Simulation summary

Within r²SCAN, the (105) surface of As2 Ba1 Ga1 Li1 O5 Sc2 Sr2 [I-4m2, tetragonal] (remark: may be polar) is found to have a surface energy σ of 0.9 J/m².